- non-crystalline Ga-Zn oxide of metal composition Ga:Zn = 1:5, Zn atom (bonded to 3 O; to 4 O without the defect; 2.75 Å from the defect) at an O vacancy (charge 0; the missing O was bonded to 1 Ga and 3 Zn; nearest metals Ga at 1.6 Å, Zn at 1.7 Å, Zn at 2.6 Å, Zn at 2.8 Å and Ga at 3.2 Å): r²SCAN (remark: not checked against measurements; a learned potential made the glass; with the core hole its sign may differ) Zn 1s binding energy shift without final-state effects, relative to the Zn average in the defect-free film 0.70 eV, initial-state chemical shift of the Zn 1s XPS binding energy from the same atom's defect-free value 0.41 eV